First-principles data

We ran ωB97M-V//r2SCAN+rVV10 with a CCSD(T) cluster correction on the reaction SiH3(g) + H* → SiH4(g) (abstraction by a radical) at a surface Si atom on H-terminated Si(001)-(2×1) (lateral cell area of 2.36 nm²) (remark: not checked against measurements) and found that its adsorption energy prior to reaction, negative for binding is -0.26 eV, its reaction energy after desorption of the gaseous product, relative to the separated reactants is -0.47 eV, its E_rxn with the gaseous product still adsorbed, relative to the separated reactants is -0.74 eV and its desorption energy E_des (gaseous product) is 0.28 eV.